DFT results

formula & case & functional & result \\
\hline
AlN in the NaCl (B1) structure containing 12.5% zinc and 12.5% germanium on the metal sites & cell and ions relaxed to zero stress, single Al$_{36}$Zn$_6$Ge$_6$N$_{48}$ SQS cell & r²SCAN+rVV10 & average Bader charge of Al 2.54 e; average Bader charge of Ge 2.18 e; average Bader charge of Zn 1.22 e; average Bader charge of N -2.33 e \\
layered hexagonal (held flat) AlN with Li on 8.33% of the cation sites and Si on 16.7% of the cation sites & stress-free, one quasi-random Al36Si8Li4N48 cell & r²SCAN+rVV10 & average Bader charge of Al 2.53 e; average Bader charge of Si 3.16 e; average Bader charge of Li 0.87 e; average Bader charge of N -2.50 e \\
AlN with 6.25% cation-site Hf doping compensated by 2.08% cation-site vacancies in the layered-hexagonal (h-BN-type) phase, layers held planar & +3% biaxial strain relative to the wurtzite phase's (0001) plane, one Al$_{44}$Hf$_3$N$_{48}$ SQS cell & r²SCAN+rVV10 & average Bader charge of Al 2.52 e; average Bader charge of Hf 2.34 e; average Bader charge of N -2.46 e \\
AlN, layered hexagonal, buckling suppressed by constraint, cation-site dopants Mg (8.33%) and Zr (8.33%) & -2% biaxial strain relative to the wurtzite phase's (0001) plane, one Al$_{40}$Mg$_4$Zr$_4$N$_{48}$ SQS cell & r²SCAN+rVV10 & average Bader charge of Al 2.52 e; average Bader charge of Mg 1.69 e; average Bader charge of Zr 2.29 e; average Bader charge of N -2.43 e \\
Al/H co-doped HfO$_2$ (antipolar o-phase, Pbca, 6.25% Al on cation sites, 3.12% H on anion sites) & cell and ions relaxed to zero stress, single Hf$_{30}$Al$_2$O$_{62}$H$_2$ SQS cell & r²SCAN+rVV10 & average Bader charge of Al 2.60 e; average Bader charge of Hf 2.72 e; average Bader charge of H -0.63 e; average Bader charge of O -1.38 e \\